formula, system, method, remark, result
melt-quenched amorphous silicon boron oxynitride (Si0.79B0.21O1.426N0.313), -, r2SCAN+rVV10, a learned potential made the glass, harmonic phonon specific heat at 500 K 1.01 J/(g K); harmonic phonon specific heat at 600 K 1.08 J/(g K)
melt-quenched amorphous yttrium-oxygen (40 at.% Y and 60 at.% O), O-site Si, DFT-HSE06, this method missed its lab check; a learned potential made the glass, σ[ε_vert(+1→+2) − E_VBM] over sites 0.24 eV; σ[ε_vert(+1→0) − E_VBM] over sites 0.25 eV; σ[ε_vert(0→+1) − E_VBM] over sites 0.36 eV; σ[ε_vert(-1→0) − E_VBM] over sites 0.26 eV; σ[ε_vert(-1→-2) − E_VBM] over sites 0.21 eV; σ[ε_vert(-2→-1) − E_VBM] over sites 0.35 eV
melt-quenched amorphous Te0.81Sb0.1Si0.09, -, DFT-HSE06, a learned potential made the glass, calculated band gap (tail states excluded) 1.187 eV
"amorphous calcium-magnesium-lanthanum (70 at.% Ca, 20 at.% Mg and 10 at.% La)", -, DFT-r2SCAN, a learned potential made the glass, density 2.01 g/cm^3